DFT results

1. non-crystalline HfO₂ with 6.7 surface OH groups per square nanometer, (cyclopentadienyl)tris(dimethylamido)hafnium adsorbed on a full inhibitor layer of HCOOH (bound by HCOOH + OH* → CHO2* + H2O; 6.7 per nm²), 1.19 nm² cell, gas at 10 Pa: transition-state theory on optB88-vdW//r²SCAN+rVV10 (remark: not checked against measurements; one patch of a glass that a learned potential made; with estimated vibrations) log₁₀ of the equilibrium fractional surface coverage of the undissociated molecule at 250 °C, reactions excluded -4.0
2. α-quartz SiO2 (P3221), Sn on Si's site next to interstitial H, charge -1, atom: O with 1 H at 0.99 Å and 1 Si at 1.58 Å, 1.0 Å from the defect: r²SCAN ΔSCF (remark: such values missed their lab check) O 1s core-level shift relative to the perfect crystal -2.02 eV, initial-state contribution to the O 1s core-level shift relative to the perfect crystal -2.10 eV, final-state term of the O 1s CLS (referenced to the defect-free bulk) 0.08 eV
3. the gas-phase reaction MnCp(CO)2(PEt3) → MnCp(CO)(PEt3) + CO: a collision-limit estimate on ωB97M(2)//PBE0-D3(BJ) (remark: not checked against measurements; the functionals disagree widely; far from the other functionals) log10 of the upper-bound first-order rate constant (s⁻¹) in the high-pressure limit at 200 °C -15.3, log10 of the upper-bound first-order rate constant (s⁻¹) in the high-pressure limit at 300 °C -9.2, log10 of the upper-bound first-order rate constant (s⁻¹) in the high-pressure limit at 400 °C -4.9
4. the gas-phase dissociative electron attachment e⁻ + ZrMeCl3 → ZrCl3 + CH3⁻: ωB97M-V//ωB97X-D3(BJ) (remark: not checked against measurements) 0 K thermochemical threshold energy 2.95 eV
5. the reaction CNH2* → NH2* + C* on Si/Ti-terminated C54-TiSi2(131) (axes a < b < c): RPBE//rev-vdW-DF2 (remark: the surface itself rearranges) transition-state energy relative to the adsorbed reactant 1.14 eV
6. the reaction CH3CH2CH3* → CH3CH2CH2* + H* on Al/Sc-terminated Al3Sc(111): RPBE//rev-vdW-DF2 (remark: the reactant is unbound in this method, so this means little) transition-state energy relative to the adsorbed reactant 1.64 eV
7. Cu2O(100) with 5.6 bridging OH per nm² (a model of copper's native oxide), reaction [C2H5O]* + HfCl4 → Cl* + [C2H5O]HfCl3 at a full inhibitor layer of ethanol (bound by EtOH + OH* → C2H5O* + H2O; 5.6 per nm²), 1.43 nm² cell, gas at 10 Pa: transition-state theory on HSE06-D3(BJ)//r²SCAN+rVV10 (remark: not checked against measurements; a higher saddle may lie on the way; an unconfirmed saddle; with estimated vibrations) Arrhenius activation energy of the reaction from the adsorbed state at 250 °C 0.76 eV, log10(k/s⁻¹) from the adsorbed state at 250 °C 5.2, log10 of the probability of reaction per gas-surface collision at 250 °C -8.0
8. reactant complex of the gas-phase reaction Al(CH3CH(CH3)O)(CH3)2 + SiH(OSiH3)3 → Al(Si(OSiH3)3)(CH3CH(CH3)O)(CH3) + CH4, singlet; second reactant: a molecular model of a hydride; surface modeled: silica: PW6B95-D3(BJ)//ωB97X-D3(BJ) (remark: not checked against measurements) H(298 K) − ΣH(free reactants, 298 K) -100.3 kJ/mol
9. atomic N adsorbed on fluorinated rutile TiO2(110), with 5.2 terminal F and 5.2 bridging F per nm², coverage 0.87 per nm²: r²SCAN+rVV10 (remark: the surface is metastable, as it has a lower form) d_min(N_ads-Ti_surf) 1.95 Å, d_min(N_ads-O_surf) 1.38 Å
10. elementary step *Ni(acac)2 → *Ni(acac) + *acac on the Ni(111) facet, acac: acetylacetonate: optB88-vdW//rev-vdW-DF2 (remark: the same calculation in rev-vdW-DF2 missed its lab check; close to its periodic image, so may depend on the cell's size; no saddle, and the path may rise further) maximum energy along the proposed reaction path, relative to the adsorbed reactant 0.52 eV, highest energy on the proposed pathway, relative to the vapor-phase reactant -1.66 eV
11. Ru (P63/mmc), in shear on (11-22) along [11-2-3], other stresses relaxed: DFT (PBEsol) true stress in shear at 1.4% strain 3.14 GPa, true stress in shear at 3.5% strain 7.78 GPa, true stress in shear at 7% strain 14.9 GPa, true stress in shear at 10.5% strain 20.5 GPa, true stress in shear at 14% strain 24.0 GPa, true stress in shear at 15.8% strain 24.8 GPa
12. polar orthorhombic (Pca21) ZrO₂ with Al on 6.25% of the cation sites and compensating vacancies on 1.56% of the O sites, clamped to the polar phase's (001) plane at -3% biaxial strain, in its own lowest orientation, one quasi-random Zr30Al2O63 cell: DFT (PBEsol) (remark: not checked against measurements) shortest axis of the pseudocubic unit cell 4.882 Å, second-longest pseudocubic lattice parameter 5.083 Å, length of the longest pseudocubic cell edge 5.299 Å
13. α-Al₂O₃(0001), hydroxylated, 15.3 bridging OH groups/nm², reaction O-AlMe2* + O3 → O-AlMe(CH2-OOOH)* (oxidant's insertion; following O-H* + AlMe3 → O-AlMe2* + CH4; the grafted Al is bonded to one O and one OH of the surface), 1.37 nm² cell: r²SCAN+rVV10 ZPE correction to the transition state energy, referenced to the separated reactants -0.13 eV
14. the reaction Al(CH3)2ClF* + TiF3* → Ti(CH3)F3* + Al(CH3)ClF* on Al-terminated Al3Ti(110): optB88-vdW//rev-vdW-DF2 (remark: the same calculation in rev-vdW-DF2 missed its lab check; a lower minimum lies just before the saddle) energy barrier measured from the isolated adsorbed reactants 1.18 eV
15. second transition state in the aqueous cleavage of the Ta-N bond of TaO(OH)2-NHTaO(OH)2 (a cluster model of the oxidised surface of a nitride of Ta) by HF with H3O⁺, 3 further explicit waters, etchant at 1 mol/L, its parts already together, a path on which the metal first binds the new group; at this point: Ta-N breaks: ωB97M-V/SMD//B3LYP-D4 Ta–N(leaving group) Wiberg bond index 0.06, intrinsic atomic orbital partial charge on the central tantalum atom 2.09 e, IAO atomic charge on the departing N atom -0.91 e
16. dissociation of gaseous Mo(CO)₄(NH₃)⁻ into Mo(CO)₃(NH₃)⁻ and CO: ωB97M-V//ωB97X-D3(BJ) (remark: not checked against measurements) fragmentation energy at 0 K 1.79 eV
17. the gas-phase reaction Al(CH3)3 + Si(O)(OSiH3)3 → Al(CH2)(CH3)2 + Si(OH)(OSiH3)3, second reactant: a molecular model of a non-bridging oxygen, which is an Si-O radical; surface modeled: silica: ωB97X-D3(BJ) length of the reacting C–H bond in the first reactant 1.10 Å, Mayer bond index for the C-H bond that reacts in the first reactant 0.94, q_Hirshfeld(Al) in the first reactant 0.59 e, q(C) at the reaction center of reactant 1 (Hirshfeld) -0.32 e
18. C in place of N at the 180° domain wall on (10-10) in wurtzite AlN, the zigzag inversion boundary IDB*, at -2% biaxial strain across the polar axis, charge -1, one defect per 92 Å² of wall: r²SCAN+rVV10 shortest C bond length at the most stable site at the domain wall 1.85 Å, q_Bader(C) at the most stable domain-wall site -3.11 e, shortest carbon bond in the energetically preferred domain 1.86 Å, net Bader charge of C in the lower-energy domain -3.10 e
19. polar orthorhombic (Pca21) ZrO₂ with Ge on 6.25% of the cation sites, (001) film at -1% biaxial strain, one quasi-random Zr30Ge2O64 cell, uniform polarization reversal through the tetragonal structure: r²SCAN+rVV10 volume per cation site (TS) 33.43 Å³, computed energy gap (at the transition state) 4.47 eV
20. reaction TiH₂F₂⁺(g, rearranged) → TiHF₂⁺(g) + H(g): ωB97M-V//ωB97X-D3(BJ) (remark: not checked against measurements) fragmentation energy at 0 K 3.31 eV
21. zinc-blende GaAs (F-43m), P on Ga's site, neutral: HSE06 hybrid DFT (remark: from a small supercell, whose images affect the defect strongly; the force constants are rough) direction-independent on-site spring constant k of phosphorus 7.7 eV/Å²
22. amorphous Ta2O5 with 4.7 OH per nm², bis(ethylcyclopentadienyl)ruthenium adsorbed on a full inhibitor layer of bis(dimethylamino)dimethylsilane (bound by SiMe2(NMe2)2 + H* → SiC4H12N* + C2H7N; 3.1 per nm²), 1.27 nm² cell: transition-state theory on optB88-vdW//r²SCAN+rVV10 (remark: not checked against measurements; one patch of a glass that a learned potential made; the slab has a lower form; with estimated vibrations) log10(k_des/s⁻¹) for molecular desorption at 150 °C 9.9, log10(k_des/s⁻¹) for molecular desorption at 250 °C 11.5, log10(k_des/s⁻¹) for molecular desorption at 350 °C 12.6
23. SF₂ + Cl⁺ + 2e⁻ channel in the electron ionization of gas-phase SF₂Cl: ωB97M-V//ωB97X-D3(BJ) (remark: not checked against measurements) 0 K thermochemical threshold energy 14.05 eV
24. breakup of the free negative ion SiHFClBr⁻ into SiHFBr⁻ and Cl fragments: ωB97M-V//ωB97X-D3(BJ) (remark: not checked against measurements) fragmentation energy at 0 K 3.04 eV
25. amorphous indium gallium oxide with an atomic In:Ga ratio of 3:1, O atom (bonded to 3 In; 3.48 Å from the defect) at an O vacancy (charge 0; the missing O was bonded to 3 In and 1 Ga; nearest metals Ga at 1.5 Å, In at 1.8 Å, In at 2.4 Å, In at 3.3 Å and Ga at 3.3 Å): r2SCAN meta-GGA (remark: such values missed their lab check; a learned potential made the glass) ¹⁷O NMR quadrupolar coupling parameter C_Q 6.16 MHz, η (EFG) 0.38
26. 4H-SiC (P63mc), B on C's site, in its lowest form at each charge: DD-r²SCAN (remark: not checked against measurements) minimum principal component of the elastic dipole tensor, charge state +1, Fermi level at the valence band maximum (positive for expansion) 5.1 eV, second-largest principal value of the elastic dipole tensor Pij at q = +1 with the Fermi level at the valence band edge (positive sign for expansion) 5.1 eV, highest principal component of the elastic dipole tensor, P_max (charge state +1, Fermi level at the valence band maximum, positive for expansion of the host) 10.4 eV
27. atomic Cl adsorbed on hydroxylated β-Ga2O3(010), with 5.8 terminal OH and 5.8 bridging OH per nm², coverage 0.73 per nm²: r²SCAN+rVV10 d_min(Cl_ads-Ga_surf) 2.43 Å, smallest H-acceptor separation among surface-donated O-H···Cl hydrogen bonds 2.22 Å
28. interstitial oxygen near the interface between amorphous HfO₂ and the underlying amorphous SiO₂, 2.2 Å into the amorphous SiO2 from interface 2, bonded to 1 O + 1 Si at charge 0, bonded to 1 Hf + 1 Si at charge -2: HSE06 hybrid DFT (remark: one site in one model; a metastable level; includes a wider rearrangement of the stack; the defect moves or rebonds away from this site; not converged with the cell's size; this method missed its lab check; includes rebonding) vertical defect level above the valence band edge of amorphous HfO₂, charge state -1 to -2 3.37 eV, ionic relaxation energy in charge state -2 after a vertical transition from charge state -1 2.28 eV, mass-weighted displacement ΔQ between charge states -1 and -2 29.6 amu^½ Å
29. symmetric Σ13(431)[1̄11] tilt boundary in an fcc copper bicrystal: PBEsol + Landauer transport (remark: the same calculation in r2SCAN missed its lab check) AR 0.141 fΩ m², electron reflection coefficient R (mean) 14.1 %, ballistic Landauer conductance per unit area 0.9954 ×10¹⁵ S/m²
30. gas-phase dissociative electron attachment e⁻ + Al(dmae) → Al⁻ + dmae, dmae: 2-dimethylaminoethoxo: CCSD(T)//ωB97X-D3(BJ) (remark: not checked against measurements) 0 K thermochemical threshold energy 4.96 eV
31. beta-silicon nitride (P6₃/m), C–H complex (C_N–Hᵢ), charge 0, Cs symmetry: PBEsol at r²SCAN's lattice C-H bond distance at the defect site 1.119 Å
32. monoclinic (P21/c) ZrO2, clamped to the polar phase's (001) plane at 0% biaxial strain, in its own lowest orientation: r²SCAN+rVV10 average Born effective charge of Zr 5.30 e, average Born effective charge of O -2.65 e